Computed values

Zn$_2$(NH$_2$)F$_3$ (space group C2, monoclinic) / DFT (r2SCAN) / electronic permittivity by r2SCAN 2.70
TiTaRu2 (space group Fm-3m) / DFT (PBEsol) / logarithmic mean energy of the phonons that couple 16.3 meV / London penetration depth without defects 53 nm / coherence length without defects 41 nm / spread of the superconducting gap over the Fermi surface 56 % / product of λ and the phonons' mean square energy 270 meV²
MgGeO2F2 (space group Cmmm) / DFT (r2SCAN) / formation energy -2.70 eV/atom
IBr2Cl (space group P21/m) / rev-vdW-DF2 / volume 32.4 Å³/atom
Li$_4$ScTeBr$_5$ (space group C2/m, monoclinic) / DFT (r2SCAN) / formation energy -1.66 eV/atom
PbNbS$_2$ (space group P6$_3$/mmc, hexagonal) / r2SCAN, from the optical spectrum / plasma energy of the free electrons 4.39 eV
ScCr$_2$Ga (space group Fm-3m, cubic) / r2SCAN+rVV10 / density 5.65 g/cm³ / energy above competing phases 61 meV/atom / cohesive energy 3.97 eV/atom
cubic Y2O3 (space group Ia-3), temperature: 300 / DFT (r2SCAN) / lattice thermal conductivity in its best direction at 300 K by the Boltzmann equation in r2SCAN 13.24 W/(m K) / mean lattice thermal conductivity with one isotope of each element at 300 K by the Boltzmann equation in r2SCAN 13.32 W/(m K) / share of the heat-carrying phonons' scattering that is by four-phonon collisions at 300 K by the Boltzmann equation in r2SCAN 2 % / free path beyond which half of the heat is carried at 300 K by the Boltzmann equation in r2SCAN 129.5 nm
ThAl$_2$ (space group P6$_3$/mmc, hexagonal), wavelength: 200, thickness: 10 / DFT (r2SCAN) / chroma C* 0.00 / share of sunlight that a flat surface absorbs 29 % / transmittance of daylight through a film 10 nm thick 12 % / width of the hyperbolic range of photon energy 0.00 eV / contrast of the reflectance between polarisations at 200 nm 6 points
Ba2CaCu2AuO7 (space group Pmmm) / r2SCAN+rVV10 / net magnetic moment 0.00 μB/atom
BiI$_2$Br (space group Immm, orthorhombic) / hybrid DFT (HSE06) / calculated band gap 1.71 eV
Cs$_3$Ag$_3$P$_2$ (space group R-3m, rhombohedral), temperature: 300 / Boltzmann equation in r2SCAN / mean lattice thermal conductivity at 300 K by the Boltzmann equation in r2SCAN 0.62 W/(m K) / lattice thermal conductivity in its worst direction at 300 K by the Boltzmann equation in r2SCAN 0.56 W/(m K) / ratio of the best direction's lattice thermal conductivity to the worst's at 300 K by the Boltzmann equation in r2SCAN 1.17
Na2ZrI6 (space group P-31m) / DFT (r2SCAN) / net magnetic moment 0.00 μB/atom
rock-salt YSe / DFT (r2SCAN) / least plasma energy over polarisations 6.46 eV / share of sunlight that a flat surface absorbs 28 %
1T-TaS$_2$ / r2SCAN+rVV10, for the best-conducting or the mean polarisation / photon energy at which transitions between bands give an ε2 of 1 for the best-conducting or the mean polarisation 0.68 eV
KSn$_2$Sb$_2$ (space group R-3m, rhombohedral) / DFT (PBEsol) / logarithmic mean energy of the phonons that couple 4.8 meV / London penetration depth without defects 103 nm / coherence length without defects 109 nm / spread of the superconducting gap over the Fermi surface 31 % / product of λ and the phonons' mean square energy 60 meV²